DFT results

Formula  Symmetry  Functional  Remark  net magnetic moment μ [μB per atom]
ReNbO4Cl4  Cm  DFT (r2SCAN)  -  0.00
Hf4As3Te2  R3m  r2SCAN+rVV10  -  0.00
CsCdP  P213  r2SCAN+rVV10  -  0.00
Mn3CuAl4  I4/mmm  DFT (r2SCAN)  the magnetic order is undecided  0.00
AuLuNa2Cl6  P2_1/c  DFT (r2SCAN)  -  0.00
PdRb2I4  P4/mmm  r2SCAN+rVV10  -  0.00
InCl3  C2/m  DFT (PBE)  -  0.00
Zn2PtSr  R-3m  DFT (r2SCAN)  -  0.00
ErNaS2  R-3m  DFT (r2SCAN)  4f moments left out  0.00
RbSnCl3 (rubidium tin trichloride)  P2_13  DFT (r2SCAN)  -  0.00
Fe2Ga2GeN5  P1  DFT (r2SCAN)  -  0.00
K2BeF4 (potassium tetrafluoroberyllate)  Pnma  r2SCAN0  -  0.00
Fe(OH)2 (ferrous hydroxide)  P-3m1  r2SCAN+U+rVV10  -  0.00
Ir5V3  Cmmm  DFT (PBE)  -  0.00
MoNbAlO7  R3  DFT (r2SCAN)  -  0.00
LiIrO3  C2/c  DFT (r2SCAN)  -  0.00
Zn3VSiN5  P21  DFT (r2SCAN)  -  0.00
Li3Ga2  R-3m  DFT (PBE)  -  0.00
SnAgBa  P6_3/mmc  DFT (r2SCAN)  -  0.00
RbNaB2F8  P-3  DFT (r2SCAN)  -  0.00
MnLaSb  P4/nmm  DFT (r2SCAN)  -  1.07
GaGdI  P-3m1  r2SCAN+rVV10  -  0.00
Li3VS4  I-42m  r2SCAN+rVV10  -  0.00
Bi2BaO4  C2/m  DFT (PBEsol)  -  0.00
NaYGeO4  Cmcm  DFT (PBE)  -  0.00
Zr2RuAl3  P63/mmc  DFT (r2SCAN)  -  0.09
FeTaO4 (iron(III) tantalate)  P-42_1m  r2SCAN+U  -  0.00
Ti2O3F  Amm2  DFT (r2SCAN)  -  0.17
BePbBaO4  Pnma  DFT (r2SCAN)  -  0.00
Re2W4C5  R-3m  DFT (r2SCAN)  -  0.00
Rh3Li2B2  Pbam  DFT (PBE)  -  0.00
Na2Cu2TiS4  P42/mcm  r2SCAN+rVV10  -  0.00